| Formula | Space group | Case | Method | Remark | Result |
|---|---|---|---|---|---|
| BaAgAsTe3 | P21/m | (110) surface, 3.9 Å film | DFT-PBEsol | - | surface energy 0.41 J/m2 |
| NbMnAu2 | P4/mmm | - | DFT (r2SCAN) | - | density of electronic states g(E) within roughly 0.4 eV on either side of the Fermi level 0.575 states/eV per atom; largest single-site spin moment (m_max) 4.059 μB |
| CoCuIn₂ | P6/mmm | - | DFT (r2SCAN) | - | density of electronic states g(E) within roughly 0.4 eV on either side of the Fermi level 0.360 states/eV per atom; spin polarization ratio near the Fermi energy -25.23 %; largest single-site spin moment (m_max) 1.647 μB |
| Zr₄NbZn₅ (110) | P4/mmm | 4.8-Å-thick slab | HSEsol | - | density of electronic states g(E) within roughly 0.2 eV on either side of the Fermi level 0.785 states/eV per atom |
| ScZrSnC (101̄0) | P6₃mc | 11.6-Å-thick slab | hybrid DFT (HSE06) | - | calculated band gap 0.00 eV |
| ordered MgHfSb₀.₇₅As₀.₂₅ | Amm2 | - | optB88-vdW | doubtful: it includes the strain energy of another functional's geometry | formation enthalpy -0.44 eV/atom |
| Ga₇Te₁₀ | R32 | Sb atom occupying a Te lattice site (site 1 of 5), 1 in every 20 substituted | DFT (r2SCAN) | - | energy of substitution 1.06 eV |
| Pt₂B | P6₃/mmc | - | optB88-vdW | - | density of electronic states g(E) within roughly 0.4 eV on either side of the Fermi level 0.505 states/eV per atom |
| Cs₂CuAs | Cmcm | - | DFT (r2SCAN) | - | B_0 18 GPa |
| CoPt₅ | P4/mmm | - | SOGGA | - | density of electronic states g(E) within roughly 0.2 eV on either side of the Fermi level 1.389 states/eV per atom; spin polarization ratio near the Fermi energy -8.15 %; largest single-site spin moment (m_max) 1.952 μB |
| Ag6GeSO8 | I41/amd | - | SCAN | doubtful: it includes the strain energy of another functional's geometry | formation enthalpy -0.89 eV/atom |
| B2 TiRu | - | Nb atom occupying a Ru lattice site, Nb doping level: 12.5% | optPBE-vdW | - | density of electronic states g(E) within roughly 0.4 eV on either side of the Fermi level 0.608 states/eV per atom |